Compound  Case  Functional  Remark  Result
pristine TiN(100)  surface Ti atom (bonded to 5 N, and to N of the adsorbate; level with the adsorbate-free surface's top heavy atom; one of 2 alike) beside the adsorbed product of the step SiMe2(NMe2)2 → SiMe2(NMe2)* + NMe2*, 0.86 nm⁻² coverage  r²SCAN ΔSCF on r²SCAN+rVV10 geometries  its lab check passed, but had no case like this; the product may have lower forms  core-level Ti 2p3/2 binding-energy shift (relative to the substrate's own line) 0.26 eV; initial-state part of the Ti 2p3/2 shift (relative to the substrate's own line) 0.36 eV; final-state (screening) part of the Ti 2p3/2 shift (relative to the substrate's own line) -0.10 eV
bare C54-TiSi2(001)  surface Ti atom (bonded to 8 Si, and to N of the adsorbate; 0.1 Å below the adsorbate-free surface's top heavy atom) beside reacted N2O (split into N2 (on Ti) and O (on Si and Ti)), coverage 0.64 per nm²  r²SCAN ΔSCF on r²SCAN+rVV10 geometries  its lab check passed, but had no case like this; the thin slab distorts; the surface is metastable, as it has a lower form; other products may be lower  core-level Ti 2p3/2 binding-energy shift (relative to the substrate's own line) 0.25 eV; initial-state part of the Ti 2p3/2 shift (relative to the substrate's own line) 0.54 eV; final-state (screening) part of the Ti 2p3/2 shift (relative to the substrate's own line) -0.29 eV
bare Mo(110) slab  Ti atom (in Cl3Ti; bonded to 3 Cl, and to 3 Mo of the surface) of the adsorbed product of the step TiCl4 → TiCl3* + Cl*, 0.89 nm⁻² coverage  PBEsol ΔSCF on r²SCAN+rVV10 geometries  not checked against measurements; the product may have lower forms; less sure for a transition metal in a compound  core-level Ti 2p3/2 binding-energy shift (relative to Ti bonded to 4 Cl in gaseous TiCl4, after adding the adsorbate-free surface's work function) -5.71 eV
bare anatase TiO2(101)  surface Ti atom (bonded to 5 O, and to O of the adsorbate; 0.7 Å below the adsorbate-free surface's top heavy atom) beside the adsorbed product of the step MoO2Cl2 → MoO2Cl* + Cl*, coverage 0.86 per nm²  PBEsol ΔSCF on r²SCAN+rVV10 geometries  its lab check passed, but had no case like this; the product may have lower forms; less sure for a transition metal in a compound  core-level Ti 2p3/2 binding-energy shift (relative to the substrate's own line) -0.03 eV
bare amorphous InGaZnO4  Ti atom (in C6H18N3Ti; bonded to 3 N, and to O of the surface) of reacted Ti(NMe2)4 (split into C6H18N3Ti (on O and Zn) and C2H6N (on Ga)), coverage 0.86 per nm²  PBEsol ΔSCF on r²SCAN+rVV10 geometries  not checked against measurements; one small patch, and a learned potential made the glass; other products may be lower; less sure, as electrons probably drifted into a level that the hole pulls down; less sure for a transition metal in a compound  core-level Ti 2p3/2 binding-energy shift (relative to Ti bonded to 4 N in gaseous Ti(NMe2)4) 2.01 eV